Calculated properties

At the DFT (r2SCAN) level, the SmMoN3(11-20) surface (R3c, No. 161) (remark: 4f levels left out) shows an ionization potential of 5.63 eV. According to r2SCAN+rVV10, the Sr3Cd2As2Se2(10-17) surface (R-3m, No. 166) has an ionization potential of 3.97 eV. According to r2SCAN+rVV10, the (11-20) surface of Ba2Sr2MgCdMo2O12 (R-3) has an ionization potential of 5.68 eV. According to DFT (r2SCAN), the BaSrTiO4(001) surface (P4/nmm, No. 129) has an ionization potential of 3.39 eV.